Calculated properties

Compound  Symmetry  Functional  Lowest ω_opt(Γ) (< 0 if imaginary) [cm-1]  Mean electronic dielectric constant ε_∞  Long-wavelength index of refraction (isotropic average)  Birefringence Δn (n_e − n_o)
LaNaOTe  P4/nmm  r2SCAN+D3(BJ)-ATM  59.86  5.483  2.341  -0.101